First-principles data

Task: estimate the DFT (r2SCAN) result for Ba2Nb2O5 (space group P4/mmm).
Answer: net magnetic moment μ 0.00 μB per atom

Q: What does r²SCAN+rVV10 give for ZnIn2Ga2As4Te (space group R3m)?
A: The net magnetic moment μ is 0.00 μB per atom.

Q: What does DFT (r2SCAN) give for MgTi2Ta2N6 (space group C2)?
A: The net magnetic moment μ is 0.00 μB per atom.

Task: estimate the rev-vdW-DF2 result for LiBaAs (space group P4/nmm).
Answer: net magnetic moment μ 0.00 μB per atom

Task: estimate the r²SCAN+rVV10 result for LuSc5Au6Sb8 (space group I-4).
Answer: net magnetic moment μ 0.00 μB per atom

Q: What does DFT (r2SCAN) give for LiZnTiVN4 (space group Pc)?
A: The net magnetic moment μ is 0.00 μB per atom.

Q: What does DFT (r2SCAN) give for Mn3Ni2Rh (space group P-3m1)?
A: The net magnetic moment μ is 2.33 μB per atom.

Task: estimate the DFT (r2SCAN) result for MnNi4Be3 (space group P4/mmm).
Answer: net magnetic moment μ 0.00 μB per atom